DFT results

L21 Ni2HfGa; r2SCAN; occupation n_3d per Ni atom 8.8; occupied Ni 3d band center relative to the Fermi level -2.24 eV; occupation n_5d per Hf atom 3.2; occupied Hf 5d band center relative to the Fermi level -3.13 eV; occupation n_4s per Ga atom 1.1; occupied Ga 4s band center relative to the Fermi level -7.67 eV
Ba3Ge6O12N2 in P-3; r2SCAN shifted to the HSE06 gap; n⊥c (λ = 589 nm) 1.80; c-axis refractive index at 589 nm 1.84
Na3Zn2PtO6 in C2/m; r2SCAN; Fermi-level DOS including spin-orbit effects 0.53 per eV per atom; spin-orbit-corrected cohesive energy E_coh 3.80 eV per atom
Sr2Mg6Al3 in P-62m; r2SCAN; CIE L* 81; CIELAB a* 0.00; CIELAB b* -4; C*ab 4
Sr2Au3Ga4Bi in P-4m2; r2SCAN; shortest Au–Ga distance 2.52 Å; shortest Ga–Bi distance 2.83 Å; shortest Sr–Ga distance 3.44 Å
Fe3Rh4Ir2 in C2/m; r2SCAN; max. atomic-sphere spin moment ms 3.21 μ_B
BaAg2In2 in I4/mmm; r2SCAN; mean Bader charge on barium atoms 1.30 e; mean Bader charge on silver atoms -0.54 e; mean Bader charge on indium atoms -0.11 e
CsHoMnCl6 in P312; r2SCAN+U+rVV10; electron DOS mass mde 8.3 m0; effective DOS Nc (T = 300 K) 6.1e+20 cm^-3; gap to the next-higher conduction band in the same spin channel 0.00 eV; exchange splitting between the conduction band minima of the two spin channels 0.08 eV; valence-band hole effective mass 12 m0; density of states effective mass of holes 9.6 m0